Simulation summary

formula  system  method  remark  adsorption energy (negative if bound) [eV]
GaMe3 adsorbed on amorphous SiO2 with 2.1 OSiMe3 and 2.1 OH per nm²  coverage 0.69 per nm², intact  rev-vdW-DF2//r2SCAN+rVV10  not checked against measurements; distant slab atoms move, so it may depend on the cell's size; one small patch, and a learned potential made the glass; the surface is metastable, as it has a lower form  -0.63